Calculated properties

crystal; system; functional; remark; peak total electron-impact ionization cross section [Å²]
gaseous SiF(NH2); name: amidofluorosilicon; binary-encounter-Bethe (BEB) theory on Hartree-Fock orbitals with an ωB97M-V threshold; this method missed its lab check; 6.28
gaseous GeMe3(SiMe3); name: trimethyl(trimethylsilyl)germane; binary-encounter-Bethe (BEB) theory on G0W0 levels//ωB97X-D3(BJ); this method missed its lab check; 27.3